Calculated properties

We ran r2SCAN+rVV10 shifted to the HSE06 gap on C8H12Br2N5ORe [P-1, no. 2] and found that its energy at which direct absorption first reaches 1 per micrometre is 3.21 eV, its calculated blueshift of the absorption onset from the bandgap is 0.09 eV, its energy at which direct absorption first reaches 10 per micrometre is 4.39 eV, its coefficient of direct absorption for 589 nm light is 0.00 per μm and its ideal solar cell efficiency for a 0.5 μm thick absorber with direct absorption only is 1.7 %. When C16H16ClNO3S [P21, no. 4] is calculated with r2SCAN+rVV10 shifted to the HSE06 gap, the energy at which direct absorption first reaches 1 per micrometre is 4.28 eV, the calculated blueshift of the absorption onset from the bandgap is 0.03 eV, the energy at which direct absorption first reaches 10 per micrometre is 5.06 eV, the coefficient of direct absorption for 589 nm light is 0.00 per μm and the ideal solar cell efficiency for a 0.5 μm thick absorber with direct absorption only is 0.0 %. We ran r2SCAN shifted to the HSE06 gap on CaVTeO6 [P-31c] and found that its energy at which direct absorption first reaches 1 per micrometre is 3.01 eV, its calculated blueshift of the absorption onset from the bandgap is 0.12 eV, its energy at which direct absorption first reaches 10 per micrometre is 3.73 eV, its coefficient of direct absorption for 589 nm light is 0.00 per μm and its ideal solar cell efficiency for a 0.5 μm thick absorber with direct absorption only is 3.8 %. When GdErCl6 [C2, no. 5] is calculated with r2SCAN+rVV10 shifted to the HSE06 gap (remark: 4f levels left out), the energy at which direct absorption first reaches 1 per micrometre is 6.08 eV, the calculated blueshift of the absorption onset from the bandgap is 0.30 eV, the energy at which direct absorption first reaches 10 per micrometre is 7.10 eV, the coefficient of direct absorption for 589 nm light is 0.00 per μm and the ideal solar cell efficiency for a 0.5 μm thick absorber with direct absorption only is 0.0 %.